Simulation summary

4H-SiC (space group P63mc), Ge on Si's site next to Ge on Si's site by HSE06 → total magnetic moment in charge state 0 0 μ_B